First-principles data

crystal  space group  system  theory  remark  result
Pd5Mo(10-10) surface  P-62m  12.4 Å thick layer  N12  doubtful: it includes the strain energy of another functional's geometry  E_surf 1.86 J/m²
Ga5N2As3  C2  neutral O at an interstitial site, 30-atom cell, μi = μi(pure element)  DFT-PBEsol  -  energy of formation -1.17 eV
ZnPI  P21/m  -  DFT (LDA)  -  V/N 25.3 Å3/atom
Co2Fe6N(101) surface  I4/mmm  16.5 Å thick layer  DFT-PBEsol  -  magnetic moment 1.92 Bohr magnetons per atom
Cs4KH5  R-3m  -  hybrid DFT (HSE06)  -  unit cell dimension a 4.418 Å; unit-cell parameter c 54.48 Å; calculated density 3.114 g/cc; average nearest-neighbor distance 3.112 Å; shortest interatomic contact 2.985 Å
ZrS2  R-3m  two-dimensional (2D) nanosheet, layer number N = 1  vdW-DF3-opt1  -  ΔEf -1.65 eV/atom
AuLaO(101) surface  P4/nmm  3.5 Å thick layer  HSE12s  -  electron affinity 2.27 eV
SnCu2Te3  Cm  Sn-site Mg, 1 out of 5  DFT (r2SCAN)  -  mean density of states in a window of roughly ±0.4 eV centred on EF 0.294 states/eV per atom
Zn8Zr3Sc  P3m1  Zr-site Ta (next to 12 Zn and 4 Zr), 1 out of 9  DFT-PBEsol  -  mean density of states in a window of roughly ±0.4 eV centred on EF 0.907 states/eV per atom
PdPt4Fe  -  (101) thin film, roughly 11 Å in thickness, outermost Pt sites occupied by Ni  hybrid DFT (HSE06)  -  theoretical VBM–CBM gap 0.00 eV
PtTi  -  (110) thin film, roughly 8 Å in thickness, outermost Pt sites occupied by Au  DFT-PBEsol  -  mean density of states in a window of roughly ±0.2 eV centred on EF 1.129 states/eV per atom
TaHf7  Im-3m  -  hybrid DFT (HSE06)  -  theoretical VBM–CBM gap 0.00 eV
Cd2Sn2SeS2Te  P4mm  -  BEEF-vdW  -  mean density of states in a window of roughly ±0.4 eV centred on EF 0.162 states/eV per atom
InSbSe  Pm  two-dimensional (2D) nanosheet, 4L  rVV10  -  energy of cleavage 0.41 J/m²
InSbTe2(10-10) surface  R-3m  3.8 Å thick layer  hybrid DFT (HSE06)  -  work function Φ 4.84 eV
Ga6ZrHf  P4/mmm  -  WC  -  mean density of states in a window of roughly ±0.4 eV centred on EF 0.402 states/eV per atom
IrYSi3(100) surface  I4mm  6.2 Å thick layer  HSE12s  -  mean density of states in a window of roughly ±0.2 eV centred on EF 0.280 states/eV per atom
CoAl3Mo2Ti6  Cmmm  -  optPBE-vdW  -  mean density of states in a window of roughly ±0.4 eV centred on EF 0.706 states/eV per atom; degree of spin polarisation around EF 8.58 %; largest local magnetic moment (spin contribution) 0.526 μB
Au2Rb2SeTe(010) surface  Amm2  7.0 Å thick layer  hybrid DFT (HSE06)  doubtful: the cells may differ in a second way, such as a distortion that only some of them made, so their differences needn't come from the stated change  theoretical VBM–CBM gap 2.60 eV
Ni5Co4(100) surface  I4/mmm  3.7 Å thick layer  DFT (r2SCAN)  -  mean density of states in a window of roughly ±0.2 eV centred on EF 1.137 states/eV per atom; degree of spin polarisation around EF -73.87 %; largest local magnetic moment (spin contribution) 2.135 μB
CuH  P63mc  (11-20) surface, 8.5 Å film  hybrid DFT (HSE06)  -  theoretical VBM–CBM gap 1.76 eV
B2 FeCo  -  Co-site Si, 1 out of 16  DFT (r2SCAN)  -  unit cell dimension a 2.839 Å; average distance from the dopant site to its 8 nearest neighbors 2.489 Å; change in average atomic volume 0.075 %
TiCo6Si6  P-31m  -  DFT-PBEsol  -  mean density of states in a window of roughly ±0.4 eV centred on EF 0.665 states/eV per atom; degree of spin polarisation around EF -1.29 %; largest local magnetic moment (spin contribution) 0.225 μB
GaLaCaSi  Amm2  Si-site Ge, 1 out of 7  SevenNet-l3i5 (machine-learned potential)  -  ΔE_sub -0.33 eV
AlIn5PSb5  P1  neutral In vacancy (site 5 of 5), 36-atom cell, μi = μi(pure element)  DFT (LDA)  doubtful: it includes the strain energy of another functional's geometry  energy of formation 2.42 eV
InCuAu3  -  (100) thin film, approximately 8 Å thick, indexed in the ordered unit cell, with Sn on the outermost In sites  DFT-PBEsol  -  mean density of states in a window of roughly ±0.2 eV centred on EF 0.415 states/eV per atom
Sn2SrCs2Se4  C2/m  neutral Se vacancy (3-fold site), 27-atom simulation cell  DFT (r2SCAN)  -  theoretical largest energy gap near the Fermi level 0.886 eV; theoretical E_gap (HOMO-LUMO) 0.364 eV
RhTeS2(11-20) surface  R-3m  8.8 Å thick layer  hybrid DFT (HSE06)  -  theoretical VBM–CBM gap 0.00 eV
SnAgYTe3  P2_1/m  neutral Te vacancy (next to 2 Sn and 3 Y), 24-atom simulation cell  DFT-PBEsol  -  theoretical E_gap (HOMO-LUMO) 0.151 eV
Ga2SeS  Cm  sheet, 2 layers  rVV10  doubtful  ionisation energy 5.67 eV
GaSc4C2Sb(11-20) surface  P-6m2  8.3 Å thick layer  hybrid DFT (HSE06)  -  work function Φ 2.81 eV
Ni2PdCo  P4/mmm  -  r²SCAN+rVV10  -  mean density of states in a window of roughly ±0.4 eV centred on EF 1.004 states/eV per atom; degree of spin polarisation around EF -68.51 %; largest local magnetic moment (spin contribution) 2.061 μB